DFT results

compound & space group & system & theory & remark & result \\
\hline
ZnMg$_4$S$_2$Te$_3$ & Imm2, orthorhombic & - & DD-r2SCANH & - & theoretical band gap 3.34 eV \\
CdCo2P2 & I4/mmm & -0.75% biaxial strain in the (100) plane & DFT-PBEsol & without LO-TO splitting & highest-frequency Γ mode without LO–TO splitting 493 cm^-1 \\
Sb3AsO4F4 & P1 & - & rVV10 & - & softest optical mode frequency at q = 0 (negative if unstable) 64.06 cm^-1 \\
SnZnP$_2$ & P$\bar{4}$m2, tetragonal & - & DFT-PBEsol & - & volume per atom 22.2 A^3/atom \\